Computed values

- monoclinic Mg2Sn3PbAs4 (space group No. 6): r2SCAN B0 44 GPa
- tetragonal ordered Ta2Mo0.5W2.5 (space group No. 123): PBEsol B0 272 GPa
- monoclinic YSbO4 (space group No. 14): MACE-MPA-0 (machine-learned potential) B0 149 GPa
- tetragonal Sc3CuAl2 (space group No. 123): SevenNet-l3i5 (machine-learned potential) B0 84 GPa
- VNiSi (space group P63/mmc): PBEsol B0 219 GPa
- orthorhombic Ta2ZrMoP4 (space group No. 25): PBEsol B0 198 GPa
- tetragonal Na2HOCl (space group No. 99): rVV10 B0 29 GPa
- orthorhombic BaPtCdSn2 (space group No. 44): MACE-MPA-0 (machine-learned potential) B0 48 GPa
- rhombohedral In2Ga3As3P2 (space group No. 160): PET-OMat-S (machine-learned potential) B0 58 GPa
- Y6NbO12 (space group R-3): PBEsol B0 161 GPa
- orthorhombic AuCu2Al (space group No. 47): PBEsol B0 151 GPa
- cubic ordered Ba0.25Sr0.75Mg (space group No. 229): r2SCAN B0 20 GPa
- cubic CdPtNiPb (space group No. 216): SevenNet-0 (machine-learned potential) B0 120 GPa
- cubic Ti3Cu (space group No. 223): PET-MAD-S 1.6 (machine-learned potential) B0 120 GPa
- tetragonal LaAuGa2Al4 (space group No. 123): PBEsol B0 90 GPa
- monoclinic YInBr6 (space group No. 5): LDA B0 15 GPa
- tetragonal AuInPd2 (space group No. 123): HSE06 B0 143 GPa
- Ti2NbSn (space group Fm-3m): PBEsol B0 145 GPa
- tetragonal ScAg2Sb (space group No. 123): PBEsol B0 91 GPa
- orthorhombic InGa3Al2P6 (space group No. 21): PBEsol B0 82 GPa
- tetragonal HfCoNiSi2 (space group No. 119): HSE06 B0 177 GPa
- orthorhombic Cd4SnS3Se2 (space group No. 44): PET-OMAD-S (machine-learned potential) B0 69 GPa
- W3V (space group Cmcm): PBEsol B0 292 GPa
- orthorhombic Co4Ni (space group No. 71): PET-OMat-S (machine-learned potential) B0 170 GPa
- tetragonal NaRhGa (space group No. 129): HSE06 B0 33 GPa
- Fe5Ir (space group C2/m): MACE-MPA-0 (machine-learned potential) B0 199 GPa
- trigonal Nb3Ru2Mo4 (space group No. 164): MACE-MPA-0 (machine-learned potential) B0 275 GPa
- cubic perovskite BaNbO3 (space group No. 221): PBEsol B0 187 GPa
- rhombohedral tetraarsenic triselenide (space group No. 166): LDA (remark: doubtful: it relaxed to a cell whose proportions differ from the given one's by over 8%) B0 61 GPa
- tetragonal CsNaHgSe2 (space group No. 119): WC B0 21 GPa
- tetragonal ordered Ca0.8Ba0.2Te (space group No. 139): PET-OMAD-S (machine-learned potential) B0 37 GPa
- Ta4Cu3 (space group P6/mmm): PBEsol B0 204 GPa